With PBEsol+D3, we obtain for the Ag_Si defect (site 1 of 2) in 4H-silicon carbide (2.78% Ag doping) a largest local spin magnetic moment μ_spin of 0.274 μ_B. Calculations on the (010) surface of SrAgVTe3 (P21/m) (8.4 Å film) with r2SCAN yield a largest local spin magnetic moment μ_spin of 2.337 μ_B. Calculations on the Cl_O defect (site 6 of 8) in Hf₂WTiO₈ (hafnium tungsten titanium oxide) (Pm, No. 6) (1 out of 16) with LDA yield a largest local spin magnetic moment μ_spin of 0.585 μ_B. With r²SCAN+rVV10, we obtain for LaCrP₂O₈ (P3̄, No. 147) a largest local spin magnetic moment μ_spin of 2.546 μ_B. With PBEsol, we obtain for a neutral Fr vacancy in Fr2AgInCl6 (Fm-3m) (40-atom cell) a largest local spin magnetic moment μ_spin of 0.101 μ_B. Calculations on substitutional Re on the Se site (site 2 of 2) in gamma-GaSe (R3m) (site fraction 1/14) with r²SCANh (remark: doubtful: differences from other cells or methods may come from unequal k-meshes, smearings or other settings) yield a largest local spin magnetic moment μ_spin of 2.340 μ_B. With HSE06, we obtain for the Mo_Ta defect in NaBi₂TaO₆ (sodium bismuth tantalum oxide) (R3, No. 146) (1 out of 4) (remark: doubtful: differences from other cells or methods may come from unequal k-meshes, smearings or other settings) a largest local spin magnetic moment μ_spin of 0.494 μ_B. Calculations on a (001) slab of gamma-manganese dioxide (C2/m, No. 12) (6.0-Å-thick slab) with HISS (remark: not the ground state) yield a largest local spin magnetic moment μ_spin of 2.772 μ_B. Calculations on a (001) slab of UCrO₄ (uranium chromium oxide) (P2₁/c, No. 14) (8.0-Å-thick slab) with r2SCAN (remark: doubtful) yield a largest local spin magnetic moment μ_spin of 2.847 μ_B. With B1WC, we obtain for LiAgMn₂Zr₂S₈ (Imm2, No. 44) (remark: not the ground state) a largest local spin magnetic moment μ_spin of 3.976 μ_B. With PBEsol+SOC, we obtain for a (112̄0) slab of AlB2-type uranium disilicide (10.0-Å-thick slab) (remark: doubtful: differences from other cells or methods may come from unequal k-meshes, smearings or other settings) a largest local spin magnetic moment μ_spin of 1.439 μ_B and a maximum magnitude of the site-projected orbital moment of 2.095 μ_B. With SOGGA, we obtain for La₆Ni₂In₂SbS₁₃ (P3, No. 143) (remark: not the ground state) a largest local spin magnetic moment μ_spin of 1.155 μ_B. With LDA, we obtain for the Mgᵢ[0] defect in MgCd₅Te₆ (magnesium cadmium telluride) (P2, No. 3) (periodic cell with 24 atoms) a largest local spin magnetic moment μ_spin of 0.000 μ_B. Calculations on a (100) slab of intermetallic Mn₅ZnGa₂ (I4/mmm, No. 139) (7.5-Å-thick slab) with PBEsol (remark: doubtful) yield a largest local spin magnetic moment μ_spin of 3.072 μ_B. Calculations on the Hf_Bi defect (site 1 of 3) in Bi₃InSe₆ (bismuth indium selenide) (Cm, No. 8) (1 out of 9) with r²SCAN+D3(BJ)-ATM yield a largest local spin magnetic moment μ_spin of 0.106 μ_B. With HSE06, we obtain for Pr₂Ag₂O₅ (praseodymium silver oxide) (C2/m, No. 12) a largest local spin magnetic moment μ_spin of 1.869 μ_B. With HSE06, we obtain for a (110) slab of manganese pyroarsenate (C2/m, No. 12) (10.4-Å-thick slab) (remark: not the ground state; doubtful: the result may have an error that comes from the set-up or the analysis) a largest local spin magnetic moment μ_spin of 4.482 μ_B. With r2SCAN, we obtain for K₂MnI₅ (potassium manganese iodide) (I4mm, No. 107) a largest local spin magnetic moment μ_spin of 4.104 μ_B. Calculations on a (110) slab of intermetallic HfFeIrGa (F4̄3m, No. 216) (8.7-Å-thick slab) with HSE06 yield a largest local spin magnetic moment μ_spin of 3.228 μ_B. With r²SCAN+rVV10, we obtain for a (112̄0) slab of potassium hexafluoroiridate(V) (R3̄m, No. 166) (7.6-Å-thick slab) a largest local spin magnetic moment μ_spin of 1.045 μ_B. Calculations on a (110) slab of VNbO₄ (vanadium niobium oxide) (C2/m, No. 12) (7.3-Å-thick slab) with r2SCAN yield a largest local spin magnetic moment μ_spin of 1.566 μ_B. Calculations on a (100) slab of copper(II) tantalate (Imm2, No. 44) (5.7-Å-thick slab) with PBEsol yield a largest local spin magnetic moment μ_spin of 0.539 μ_B. Calculations on Ta2VO6 (P-31m) with TM yield a largest local spin magnetic moment μ_spin of 2.422 μ_B. With HSE06, we obtain for a (112̄0) slab of GdCuO₂ (gadolinium copper oxide) (R3̄m, No. 166) (3.6-Å-thick slab) a largest local spin magnetic moment μ_spin of 6.886 μ_B. With optB88-vdW, we obtain for ferrous pyrophosphate (C2/m, No. 12) a largest local spin magnetic moment μ_spin of 3.644 μ_B. With HSEsol, we obtain for a free-standing 2D crystal of CoC₄N₂H₄Cl₂ a largest local spin magnetic moment μ_spin of 2.658 μ_B. With SOGGA, we obtain for LaNiO₆I (P312, No. 149) a largest local spin magnetic moment μ_spin of 1.539 μ_B. Calculations on MnSe (Pmm2) with r2SCAN yield a largest local spin magnetic moment μ_spin of 4.360 μ_B. With PBEsol, we obtain for a (100) slab of intermetallic Co₂PtNi₃Al₆ (P2/m, No. 10) (6.1-Å-thick slab) a largest local spin magnetic moment μ_spin of 0.000 μ_B. Calculations on the Li_Cu defect (site 1 of 3) in gamma-copper molybdate (P1̄, No. 2) (1 out of 6) with HSE06 (remark: doubtful) yield a largest local spin magnetic moment μ_spin of 0.760 μ_B. Calculations on a (112̄0) slab of MnNiF₆ (manganese nickel fluoride) (R3̄, No. 148) (4.9-Å-thick slab) with LDA+U yield a largest local spin magnetic moment μ_spin of 3.675 μ_B. Calculations on a (100) slab of Sr₂CuGe₂O₇ (P4̄2₁m, No. 113) (12.4-Å-thick slab) with r2SCAN yield a largest local spin magnetic moment μ_spin of 0.654 μ_B.